Calculated properties

When an In atom (bonded to 6 O; 3.80 Å from the defect) at interstitial H (charge -1; as H on metal; nearest metals In at 1.7 Å, Ga at 2.4 Å, In at 2.6 Å, In at 3.1 Å and In at 3.2 Å) in amorphous-phase InGaZnO<sub>4</sub> is calculated with LAK on r²SCAN geometries (remark: such values missed their lab check, which had only other elements; a learned potential made the glass; usually not the lowest form at this charge), the quadrupole coupling C_Q of ¹¹⁵In is -114 MHz.